Calculated properties

We ran DFT (r2SCAN) on RhTi2S4 (C2/m) and found that its mean imaginary part of the interband dielectric function from 800 to 2500 nm is 29.
We ran DFT (r2SCAN) on ZrIr4Zn2Ge (P4/mmm) and found that its mean imaginary part of the interband dielectric function from 800 to 2500 nm is 37.
When ScMgPdPt (P4mm) is calculated with DFT (r2SCAN), the mean imaginary part of the interband dielectric function from 800 to 2500 nm is 25.
When InRh3La2As4 (P-4m2, no. 115) is calculated with DFT (r2SCAN), the mean imaginary part of the interband dielectric function from 800 to 2500 nm is 26.
When Rh2MnV (P4/mmm, no. 123) is calculated with DFT (r2SCAN), the mean imaginary part of the interband dielectric function from 800 to 2500 nm is 37.
When Al2Pd9Ti (P4/mmm, no. 123) is calculated with DFT (r2SCAN), the mean imaginary part of the interband dielectric function from 800 to 2500 nm is 41.
We ran DFT (r2SCAN) on Ru5NbHf4 (P4/mmm, no. 123) and found that its mean imaginary part of the interband dielectric function from 800 to 2500 nm is 33.
When Ti6VTe2 (P-62m) is calculated with DFT (r2SCAN), the mean imaginary part of the interband dielectric function from 800 to 2500 nm is 43.
We ran DFT (r2SCAN) on Zr2Se (P6_3/mmc, no. 194) and found that its mean imaginary part of the interband dielectric function from 800 to 2500 nm is 16.
When Sr3Sn2N2 (I4/mmm) is calculated with DFT (r2SCAN), the mean imaginary part of the interband dielectric function from 800 to 2500 nm is 10.
When AlZnZr (P6_3/mmc, no. 194) is calculated with DFT (r2SCAN), the mean imaginary part of the interband dielectric function from 800 to 2500 nm is 20.
When BiCoSb (Pmn2_1, no. 31) is calculated with DFT (r2SCAN), the mean imaginary part of the interband dielectric function from 800 to 2500 nm is 20.
When Zn2Rh5SiB2 (P4/mbm, no. 127) is calculated with DFT (r2SCAN), the mean imaginary part of the interband dielectric function from 800 to 2500 nm is 32.
We ran DFT (r2SCAN) on Au14CuMg (P4/mmm, no. 123) and found that its mean imaginary part of the interband dielectric function from 800 to 2500 nm is 16.
We ran DFT (r2SCAN) on TaZrC (P3m1, no. 156) and found that its mean imaginary part of the interband dielectric function from 800 to 2500 nm is 27.
When PdTi3C2 (P6_3/mmc, no. 194) is calculated with DFT (r2SCAN), the mean imaginary part of the interband dielectric function from 800 to 2500 nm is 30.
We ran r2SCAN+rVV10 on RhPt3Te8 (R-3m, no. 166) and found that its mean imaginary part of the interband dielectric function from 800 to 2500 nm is 15.
When La6CP2S3 (C2/m, no. 12) is calculated with r2SCAN+rVV10, the mean imaginary part of the interband dielectric function from 800 to 2500 nm is 2.1.
We ran DFT (r2SCAN) on Pt2LaGe (Pnma, no. 62) and found that its mean imaginary part of the interband dielectric function from 800 to 2500 nm is 29.
When Ba2AgAs3 (Fmmm) is calculated with r2SCAN+rVV10, the mean imaginary part of the interband dielectric function from 800 to 2500 nm is 10.
We ran DFT (r2SCAN) on CuPd5Fe4 (P4/mmm, no. 123) and found that its mean imaginary part of the interband dielectric function from 800 to 2500 nm is 25.
When Zn5Au4 (C2/m, no. 12) is calculated with DFT (r2SCAN), the mean imaginary part of the interband dielectric function from 800 to 2500 nm is 35.
We ran DFT (r2SCAN) on Ru4CaP3 (P4/mmm, no. 123) and found that its mean imaginary part of the interband dielectric function from 800 to 2500 nm is 34.
We ran DFT (r2SCAN) on InZr (I4_1/amd, no. 141) and found that its mean imaginary part of the interband dielectric function from 800 to 2500 nm is 31.